Mo1 Pd1 Pt1 [Cmmm, #65], periodic 1/1 multilayer by EAM (force field) -> mean atomic volume 15.4 Å^3/atom
Ti3Sn [Pm-3m] by DFT-PBEsol -> density of states within about 0.4 eV of the Fermi energy 1.470 states/eV per atom
Ba2 Br1 Cl1 H2 O2 [P3m1, #156], periodic 2/2 multilayer by DFT-HSE06 -> electron band mass 0.40 m_e
Co1 Ir4 Ni2 Pt1 [P-4m2, #115], periodic 1/1 multilayer by DFT-PBEsol -> enthalpy of formation 0.01 eV atom⁻¹